r²SCAN+rVV10 run on rhombohedral GeSb3Te6 in R3, no. 146, (2-1-16) surface plane finished: E_surf = 0.28 J/m²
r²SCAN run on YSi2 in Cmmm, (111) surface finished: E_surf = 0.85 J/m²
r²SCAN+rVV10 run on LaPdCd2 in Cmcm, (113) surface finished: E_surf = 1.25 J/m²
r²SCAN run on orthorhombic Ca3Sn5 in Cmcm, no. 63, (001) surface plane finished: E_surf = 0.59 J/m²
r²SCAN+D4 run on monoclinic Ge5Te6 in C2/m, no. 12, (110) surface plane finished: E_surf = 0.28 J/m²
r²SCAN run on tetragonal Rb3Mn2Br7 in I4/mmm, no. 139, (101) surface plane finished: E_surf = 0.19 J/m²
r²SCAN+rVV10 run on Ba2YBiO6 in Fm-3m, (311) surface finished: E_surf = 1.33 J/m²
r²SCAN run on orthorhombic Ca2Pt3Sn5 in Cmc21, no. 36, (041) surface plane finished: E_surf = 0.82 J/m²